Simulation summary

r²SCAN+rVV10 predicts that the reaction BH3(g) → BH2* + H* (dissociative adsorption) at the two atoms of one dimer (bare Si and bare Si) on clean Si₀.₅Ge₀.₅(001)-(2×1), coherently strained to the Si lattice constant (−2.0%) (lateral cell area of 2.36 nm²) (remark: one random arrangement of the alloy) has a B-Si internuclear distance across the new bond in the optimized product structure of 1.94 Å and a H-Si internuclear distance across the new bond in the optimized product structure of 1.50 Å.
r²SCAN+rVV10 predicts that the reaction BH3(g) → BH2* + H* (dissociative adsorption) at the two atoms of one dimer (bare Si and bare Si) on adsorbate-free Si(001)-(2×1) strained biaxially by +1.5% in the surface plane (lateral cell area of 2.44 nm²) has a B-Si internuclear distance across the new bond in the optimized product structure of 1.95 Å and a H-Si internuclear distance across the new bond in the optimized product structure of 1.50 Å.